Simulation summary

DFT (r2SCAN) run on Al7BN8 in Cm, W on B's site, an ordered alloy (remark: the spin is unsure) finished: local magnetic moment on the W atom in charge state -1, within its PAW sphere = 2.75 μB